First-principles data

HSE06 hybrid DFT gives orthorhombic tridymite (SiO2) (space group C2221) an average electron effective mass of 0.57 m0. Experimentally, SiO2 (amorphous) has an electron mass of 0.5 m_e (film, tunnelling effective mass, thermally grown thin oxide, Fowler-Nordheim tunnelling).